Crystal  Symmetry  Theory  Result
La4O3N  Cmmm  DFT (r2SCAN)  principal EFG component Vzz at the N site -0.13 ×10²¹ V/m²; nitrogen electric field gradient (EFG) asymmetry parameter 0.28; unsigned quadrupole coupling constant (QCC) of N 0.063 MHz; highest N NQR frequency 0.051 MHz
Pd2Co2Zr7  Imm2  DFT (r2SCAN)  principal EFG component Vzz at the Co site 6.00 ×10²¹ V/m²; cobalt electric field gradient (EFG) asymmetry parameter 0.35; unsigned quadrupole coupling constant (QCC) of Co 61.0 MHz; highest Co NQR frequency 12.9 MHz
In5Pt2Ba  Immm  DFT (r2SCAN)  principal EFG component Vzz at the Ba site 10.5 ×10²¹ V/m²; barium electric field gradient (EFG) asymmetry parameter 0.31; unsigned quadrupole coupling constant (QCC) of Ba 60.0 MHz; highest Ba NQR frequency 30.5 MHz
Zr6Ru5Zn  Immm  DFT (r2SCAN)  principal EFG component Vzz at the Zn site -0.47 ×10²¹ V/m²; zinc electric field gradient (EFG) asymmetry parameter 0.22; unsigned quadrupole coupling constant (QCC) of Zn 1.37 MHz; highest Zn NQR frequency 0.408 MHz
TaLiCl6  P-31m  r2SCAN+rVV10  principal EFG component Vzz at the Li site 0.05 ×10²¹ V/m²; lithium electric field gradient (EFG) asymmetry parameter 0.00; unsigned quadrupole coupling constant (QCC) of Li 0.048 MHz; highest Li NQR frequency 0.024 MHz; principal EFG component Vzz at the Ta site -3.25 ×10²¹ V/m²; tantalum electric field gradient (EFG) asymmetry parameter 0.00
NpY2K3Te6  C2/m  r2SCAN+rVV10  principal EFG component Vzz at the Y site -0.088 ×10²¹ V/m²; yttrium electric field gradient (EFG) asymmetry parameter 0.55
SnHfBr6  P-31c  r2SCAN+rVV10  principal EFG component Vzz at the Br site -16.1 ×10²¹ V/m²; bromine electric field gradient (EFG) asymmetry parameter 0.34; unsigned quadrupole coupling constant (QCC) of Br 120 MHz; highest Br NQR frequency 61.1 MHz
Co9MnNb2  P4/mmm  DFT (r2SCAN)  principal EFG component Vzz at the Nb site -0.97 ×10²¹ V/m²; niobium electric field gradient (EFG) asymmetry parameter 0.00; unsigned quadrupole coupling constant (QCC) of Nb 7.47 MHz; highest Nb NQR frequency 1.25 MHz; principal EFG component Vzz at the Mn site 0.64 ×10²¹ V/m²; manganese electric field gradient (EFG) asymmetry parameter 0.00
V3Ni2N  P4132  DFT (r2SCAN)  principal EFG component Vzz at the V site 5.41 ×10²¹ V/m²; vanadium electric field gradient (EFG) asymmetry parameter 0.74; unsigned quadrupole coupling constant (QCC) of V 6.80 MHz; highest V NQR frequency 1.37 MHz; principal EFG component Vzz at the Ni site 0.35 ×10²¹ V/m²; nickel electric field gradient (EFG) asymmetry parameter 0.21
Ac2LiHS3  Immm  DFT (r2SCAN)  principal EFG component Vzz at the Li site -0.143 ×10²¹ V/m²; lithium electric field gradient (EFG) asymmetry parameter 0.79; unsigned quadrupole coupling constant (QCC) of Li 0.138 MHz; highest Li NQR frequency 0.076 MHz; principal EFG component Vzz at the Ac site 12.9 ×10²¹ V/m²; actinium electric field gradient (EFG) asymmetry parameter 0.48
CuYCaTe3  Cmcm  r2SCAN+rVV10  principal EFG component Vzz at the Cu site 0.79 ×10²¹ V/m²; copper electric field gradient (EFG) asymmetry parameter 0.45; unsigned quadrupole coupling constant (QCC) of Cu 4.19 MHz; highest Cu NQR frequency 2.16 MHz
Ga3Ir4Cr  P4/mmm  DFT (r2SCAN)  principal EFG component Vzz at the Cr site -1.79 ×10²¹ V/m²; chromium electric field gradient (EFG) asymmetry parameter 0.00; unsigned quadrupole coupling constant (QCC) of Cr 6.48 MHz; highest Cr NQR frequency 3.24 MHz
InCuPd2  Pmmn  DFT (r2SCAN)  principal EFG component Vzz at the Pd site -2.14 ×10²¹ V/m²; palladium electric field gradient (EFG) asymmetry parameter 0.45; unsigned quadrupole coupling constant (QCC) of Pd 34.2 MHz; highest Pd NQR frequency 9.89 MHz; principal EFG component Vzz at the Cu site 1.09 ×10²¹ V/m²; copper electric field gradient (EFG) asymmetry parameter 0.00
Ta3SbS8  P6_3mc  DFT (r2SCAN)  principal EFG component Vzz at the Ta site -9.91 ×10²¹ V/m²; tantalum electric field gradient (EFG) asymmetry parameter 0.98; unsigned quadrupole coupling constant (QCC) of Ta 760 MHz; highest Ta NQR frequency 146 MHz; principal EFG component Vzz at the Sb site -3.20 ×10²¹ V/m²; antimony electric field gradient (EFG) asymmetry parameter 0.00
SrMg3Rh  Pm-3m  DFT (r2SCAN)  principal EFG component Vzz at the Sr site 0.00 ×10²¹ V/m²; principal EFG component Vzz at the Mg site -3.22 ×10²¹ V/m²; magnesium electric field gradient (EFG) asymmetry parameter 0.00; unsigned quadrupole coupling constant (QCC) of Mg 15.5 MHz; highest Mg NQR frequency 4.65 MHz; principal EFG component Vzz at the Rh site 0.00 ×10²¹ V/m²
C18H19N  C2  r2SCAN+rVV10  principal EFG component Vzz at the N site -9.66 ×10²¹ V/m²; nitrogen electric field gradient (EFG) asymmetry parameter 0.23; unsigned quadrupole coupling constant (QCC) of N 4.77 MHz; highest N NQR frequency 3.85 MHz